First-principles data

Compound & Space group & Case & Method & Calculated band gap [eV] & experiment \\
\hline
La3YBi4 & Cmmm & - & r2SCAN & 0.00 & - \\
CeNiSb$_2$ & #129 & (100) surface plane, 13.0 Å slab & HSE06 & 0.00 & - \\
Pd$_4$Te & #114 & (110) surface plane, 11.4 Å slab & HISS & 0.00 & - \\
Fe$_2$CuAl$_3$ & #123 & (110) surface plane, 6.1 Å slab & PBEsol+DMFT & 0.00 & - \\
V$_4$W$_5$ & #12 & (001) surface plane, 6.5 Å slab & HSE12s & 0.00 & - \\
Mg$_2$CuAs$_2$O$_8$ & #2 & - & PBEsol+DMFT & 3.97 & - \\
LuH$_2$Br & #166 & 2D slab, 1L & HSE06+D3 & 2.46 & - \\
CaPt3P & I4mm & (100) surface, 4.0 Å film & HSEsol+SOC & 0.00 & bulk CaPt3P (antiperovskite-based tetragonal, P4/nmm): band gap 0 eV (a metal, no gap) \\
Sc2NiAg & P4/mmm & (110) surface, 4.5 Å film & PBEsol & 0.00 & - \\
MgCd3S2Te2 & Cm & (010) surface, 6.5 Å film & HSE06 & 2.65 & - \\
W & #223 & - & rev-vdW-DF2 & 0.00 & band gap 0 eV (β, a metal, no gap) \\
Cr2TaNbC4 & R-3m & - & HISS & 0.00 & - \\